Computed values

r2SCAN predicts that L21 MgNi$_2$Sn has an E$_{form}$ of -0.23 eV atom⁻¹.

r2SCAN predicts that the (10$\bar{1}$2) face of Ir1 Sc3 Zn2 (space group P$\bar{3}$m1, No. 164) has a surface energy σ of 1.64 J/m^2.

AMSET without the carriers' screening of phonons (r²SCAN's bands fitted to HSE06's, with spin-orbit coupling) predicts that Au3 K2 P2 Rb1 (space group R$\bar{3}$m, No. 166) has an AMSET-calculated hole mobility μ$_h$ at 600 K of 9 cm²/(V s), a p-type PF_max (AMSET, 600 K) of 8.6 μW/(cm K²), a Seebeck coefficient calculated with AMSET at 600 K and a hole concentration of 10¹⁹ cm⁻³ of 397 uV/K, a peak p-type ZT at 600 K with an assumed lattice thermal conductivity of 0.35, an AMSET hole mobility along the second-best axis at 600 K of 11 cm²/(V s) and a hole POP scattering rate at 600 K (undoped crystal) of 239.7 per ps.

r2SCAN gives NaNbN2 (space group R-3m) a cell volume per atom of 12.0 A^3/atom.

r2SCAN predicts that Ti5Sn2 (space group R-3m) (no spin) has a volumetric mass density of 6.24 g cm⁻³, an energy of cohesion of 4.55 eV atom⁻¹ and a density of states at the Fermi level of 1.438 per eV per atom.

r²SCAN+rVV10 predicts that Nb1 S4 Tl3 (space group I$\bar{4}$3m, No. 217) has a cell volume per atom of 27.9 A^3/atom.

r²SCAN+rVV10 predicts that As2 S1 Te2 (space group R$\bar{3}$m, No. 166) has a volumetric mass density of 5.65 g cm⁻³, a decomposition energy ΔE$_d$ (compound minus competing phases) of 28 meV/atom and an energy of cohesion of 2.87 eV atom⁻¹.

r2SCAN gives Ti6O2N (space group P-31m) an E$_{form}$ of -1.79 eV atom⁻¹.